Task: estimate the r2SCAN result for NaCuO (I4/mmm).
Answer: wavenumber of the lowest-lying optical phonon at the Brillouin zone centre (negative if imaginary) 74.45 cm-1, isotropic average of the lattice thermal conductivity tensor at 300 K 5.165 W m⁻¹ K⁻¹, in-plane (⊥ c) lattice thermal conductivity at 300 K 5.200 W m⁻¹ K⁻¹, c-axis lattice thermal conductivity at 300 K 5.093 W m⁻¹ K⁻¹ and mean κ_lat of the monoisotopic crystal at T = 300 K 5.207 W m⁻¹ K⁻¹